When Cs2EuMgSb2 (space group P-4m2) is calculated with hybrid DFT (HSE06), the theoretical direct gap E_g^dir is 1.56 eV. We ran r2SCAN+rVV10 on Ra5SrS6 (space group C2/m, monoclinic) and found that its theoretical direct gap E_g^dir is 2.67 eV and its theoretical band gap including spin-orbit coupling is 2.52 eV. We ran hybrid DFT (HSE06) on C10H13NO5 (space group P-1, triclinic) and found that its theoretical direct gap E_g^dir is 3.49 eV and its theoretical band gap including spin-orbit coupling is 3.39 eV. We ran hybrid DFT (HSE06) on Ba6PuO8 (space group Fm-3m, cubic) and found that its theoretical direct gap E_g^dir is 3.22 eV.